Compound; Case; Method; Remark; C_Q(¹¹⁵In) [MHz]; Quadrupolar asymmetry parameter ηQ
glassy InGaZnO4; "In atom (bonded to 6 O; 3.91 Å from the defect) (the higher in coupling of 2 such) at an O vacancy holding one H (charge -1; as H on metal; the missing O was bonded to 2 In and 2 Zn; nearest metals In at 2.0 Å, Zn at 2.0 Å, In at 2.5 Å, Zn at 2.8 Å and Ga at 3.6 Å)"; r²SCAN; "such values missed their lab check, which had only other elements; a learned potential made the glass; it may ionize in a larger cell; metals trap two of the electrons, and in HSE06 such forms are almost never as stable as charge +1"; 309; 0.14